Simulation summary

antipolar orthorhombic (Pbca) Hf0.5Zr0.5O2 with Mg on 6.25% of the cation sites and Ta on 12.5% of the cation sites, stress-free, one quasi-random Hf13Zr13Ta4Mg2O64 cell | r²SCAN+rVV10 | average AIM (Bader) charge of Ta 3.03 e | average AIM (Bader) charge of Hf 2.73 e | average AIM (Bader) charge of Zr 2.69 e | average AIM (Bader) charge of Mg 1.78 e | average AIM (Bader) charge of O -1.34 e
polar Pca2₁ Hf0.5Zr0.5O2 with cation-site fractions of 6.25% Sr and 12.5% Ta, stress-free, one quasi-random Hf13Zr13Ta4Sr2O64 cell | r²SCAN+rVV10 | average AIM (Bader) charge of Ta 3.03 e | average AIM (Bader) charge of Hf 2.73 e | average AIM (Bader) charge of Zr 2.69 e | average AIM (Bader) charge of Sr 1.59 e | average AIM (Bader) charge of O -1.34 e